[r²SCAN] Au2Pd2In [#12]: mean distance from the Pd site to its 12 nearest neighbours = 2.881 Å
[r²SCAN] PdPt5 [#12]: mean distance from the Pd site to its 12 nearest neighbours = 2.780 Å